Calculated properties

With r2SCAN, we obtain for xenotime ErPO4 (at 300 kelvin) a frequency below which heat is carried in 100 nm grains (50%) of 87 cm-1 and a frequency below which heat is carried in 100 nm grains (90%) of 201 cm-1.